Simulation summary

r2SCAN+rVV10 predicts that F on Te's site in Mg3CdTe4 (P-43m) (an ordered alloy) has a Bader charge on F for defect charge state q = +1 of -0.94 e and a Bader charge on F for defect charge state q = -1 of -0.98 e.